First-principles data

Ba<sub>5</sub>GaRh<sub>2</sub>O<sub>11</sub> (space group Pnma, #62)
functional: r2SCAN meta-GGA
electric field gradient V<sub>zz</sub> at Ga: -5.93 ×10²¹ V/m²
asymmetry parameter η of the Ga EFG tensor: 0.74
absolute value of the nuclear quadrupole coupling constant of gallium: 24.5 MHz
highest Ga NQR frequency: 13.3 MHz

La<sub>2</sub>CuZn<sub>7</sub> (space group P-4m2, #115)
functional: r2SCAN meta-GGA
electric field gradient V<sub>zz</sub> at La: 5.59 ×10²¹ V/m²
asymmetry parameter η of the La EFG tensor: 0.99
absolute value of the nuclear quadrupole coupling constant of lanthanum: 27.9 MHz
highest La NQR frequency: 5.34 MHz
electric field gradient V<sub>zz</sub> at Cu: 4.75 ×10²¹ V/m²
asymmetry parameter η of the Cu EFG tensor: 0.00

CrNi<sub>2</sub> (space group Cmcm, #63)
functional: r2SCAN meta-GGA
electric field gradient V<sub>zz</sub> at Cr: -0.98 ×10²¹ V/m²
asymmetry parameter η of the Cr EFG tensor: 0.30
absolute value of the nuclear quadrupole coupling constant of chromium: 3.56 MHz
highest Cr NQR frequency: 1.81 MHz

CoSnO<sub>3</sub> (space group R3c, #161)
functional: r2SCAN+U
electric field gradient V<sub>zz</sub> at Co: 9.50 ×10²¹ V/m²
asymmetry parameter η of the Co EFG tensor: 0.00
absolute value of the nuclear quadrupole coupling constant of cobalt: 96.5 MHz
highest Co NQR frequency: 20.7 MHz
electric field gradient V<sub>zz</sub> at Sn: 2.11 ×10²¹ V/m²
asymmetry parameter η of the Sn EFG tensor: 0.00

Ba<sub>2</sub>FeReO<sub>6</sub> (space group I4/mmm, #139)
functional: r2SCAN+U
electric field gradient V<sub>zz</sub> at Ba: 1.91 ×10²¹ V/m²
asymmetry parameter η of the Ba EFG tensor: 0.00
absolute value of the nuclear quadrupole coupling constant of barium: 10.9 MHz
highest Ba NQR frequency: 5.45 MHz
electric field gradient V<sub>zz</sub> at Fe: 14.3 ×10²¹ V/m²
asymmetry parameter η of the Fe EFG tensor: 0.00

Hg2CrTa2Se6 (space group C2/m)
functional: r2SCAN+rVV10
electric field gradient V<sub>zz</sub> at Cr: -2.79 ×10²¹ V/m²
asymmetry parameter η of the Cr EFG tensor: 0.00
absolute value of the nuclear quadrupole coupling constant of chromium: 10.1 MHz
highest Cr NQR frequency: 5.07 MHz
electric field gradient V<sub>zz</sub> at Ta: -12.7 ×10²¹ V/m²
asymmetry parameter η of the Ta EFG tensor: 0.03

Zn5Ga2Al2 (space group Imma)
functional: r2SCAN meta-GGA
electric field gradient V<sub>zz</sub> at Al: 1.10 ×10²¹ V/m²
asymmetry parameter η of the Al EFG tensor: 0.39
absolute value of the nuclear quadrupole coupling constant of aluminum: 3.91 MHz
highest Al NQR frequency: 1.14 MHz

CoSbTe (space group P2/m, #10)
functional: r2SCAN meta-GGA
electric field gradient V<sub>zz</sub> at Sb: -8.44 ×10²¹ V/m²
asymmetry parameter η of the Sb EFG tensor: 0.98
absolute value of the nuclear quadrupole coupling constant of antimony: 111 MHz
highest Sb NQR frequency: 29.4 MHz
electric field gradient V<sub>zz</sub> at Te: 27.6 ×10²¹ V/m²
asymmetry parameter η of the Te EFG tensor: 0.19

Ca3Zn2Ge3 (space group Cmcm)
functional: r2SCAN meta-GGA
electric field gradient V<sub>zz</sub> at Zn: -1.83 ×10²¹ V/m²
asymmetry parameter η of the Zn EFG tensor: 0.02
absolute value of the nuclear quadrupole coupling constant of zinc: 5.39 MHz
highest Zn NQR frequency: 1.62 MHz

RaSr<sub>5</sub>O<sub>6</sub> (space group C2/m, #12)
functional: r2SCAN meta-GGA
electric field gradient V<sub>zz</sub> at Ra: 5.57 ×10²¹ V/m²
asymmetry parameter η of the Ra EFG tensor: 0.41

SrCo<sub>2</sub>Ge<sub>2</sub> (space group I4/mmm, #139)
functional: r2SCAN meta-GGA
electric field gradient V<sub>zz</sub> at Sr: -3.49 ×10²¹ V/m²
asymmetry parameter η of the Sr EFG tensor: 0.20
absolute value of the nuclear quadrupole coupling constant of strontium: 25.8 MHz
highest Sr NQR frequency: 4.28 MHz
electric field gradient V<sub>zz</sub> at Co: 2.15 ×10²¹ V/m²
asymmetry parameter η of the Co EFG tensor: 0.20

Ba<sub>2</sub>Pt<sub>4</sub>Ga<sub>3</sub>Sb (space group P-4m2, #115)
functional: r2SCAN meta-GGA
electric field gradient V<sub>zz</sub> at Ba: 1.43 ×10²¹ V/m²
asymmetry parameter η of the Ba EFG tensor: 0.18
absolute value of the nuclear quadrupole coupling constant of barium: 8.15 MHz
highest Ba NQR frequency: 4.10 MHz
electric field gradient V<sub>zz</sub> at Sb: -12.5 ×10²¹ V/m²
asymmetry parameter η of the Sb EFG tensor: 0.00

PdAg4Au3 (space group C2/m)
functional: r2SCAN meta-GGA
electric field gradient V<sub>zz</sub> at Pd: 2.65 ×10²¹ V/m²
asymmetry parameter η of the Pd EFG tensor: 0.82
absolute value of the nuclear quadrupole coupling constant of palladium: 42.3 MHz
highest Pd NQR frequency: 11.5 MHz

TlGeRuO<sub>6</sub> (space group P312, #149)
functional: r2SCAN meta-GGA
electric field gradient V<sub>zz</sub> at Ru: 2.39 ×10²¹ V/m²
asymmetry parameter η of the Ru EFG tensor: 0.19
absolute value of the nuclear quadrupole coupling constant of ruthenium: 26.5 MHz
highest Ru NQR frequency: 7.90 MHz
electric field gradient V<sub>zz</sub> at O: -8.51 ×10²¹ V/m²
asymmetry parameter η of the O EFG tensor: 0.20

CrV<sub>4</sub>S<sub>8</sub> (space group P6<sub>3</sub>/mmc, #194)
functional: r2SCAN meta-GGA
electric field gradient V<sub>zz</sub> at Cr: -1.52 ×10²¹ V/m²
asymmetry parameter η of the Cr EFG tensor: 0.01
absolute value of the nuclear quadrupole coupling constant of chromium: 5.51 MHz
highest Cr NQR frequency: 2.76 MHz

K<sub>2</sub>GeBr<sub>2</sub>Cl<sub>2</sub> (space group I4/mmm, #139)
functional: r2SCAN+rVV10
electric field gradient V<sub>zz</sub> at Cl: 12.1 ×10²¹ V/m²
asymmetry parameter η of the Cl EFG tensor: 0.17
absolute value of the nuclear quadrupole coupling constant of chlorine: 23.9 MHz
highest Cl NQR frequency: 12.0 MHz